Computed values

| Formula | Space group | Case | observed | Functional | Theoretical smallest valence-to-conduction band gap at the same k-point [eV] |
|---|---|---|---|---|---|
| orthorhombic TiF2Br2 | Cmmm, #65 | - | - | HSE06 hybrid DFT | 1.845 |
| hexagonal W3MoTe8 | P-6m2, #187 | under uniaxial strain of +2.4% in the [11-20] direction, other dimensions fixed | - | DFT (PBE) | 0.834 |
| tetragonal Y2O2Te (yttrium oxytelluride) | I4/mmm, #139 | - | - | GW (G₀W₀@PBEsol) | 3.252 |
| ilmenite-type magnesium metasilicate | - | - | MgSiO3 (enstatite, Pbca): band gap 8.8 eV (300 K, normal-incidence specular reflectance) | r2SCAN meta-GGA | 7.212 |